[ωB97M-V//ωB97X-D3(BJ)] gas-phase dissociative ionization e⁻ + InH2(OMe) → InH2 + OCH3⁺ (rearranged) + 2 e⁻ (remark: not checked against measurements): thermodynamic threshold energy at 0 K = 10.47 eV
[r2SCAN with half a core hole] In-Ga-Zn oxide (amorphous, 4:2:3 metal atomic ratio), O atom (neighbours Ga at 1.83 Å (which has 4 O), Ga at 1.97 Å (5 O), In at 2.15 Å (6 O)), no defects, quench #1, broadening = 1 eV, energy calibrated to expt. ZnO peak (remark: not checked against measurements; a learned potential made the glass): O K-edge absorption cross section at the 1st of 2 peaks = 0.92 Mb, oxygen K-edge photoabsorption cross section at peak 2 of 2 = 1.00 Mb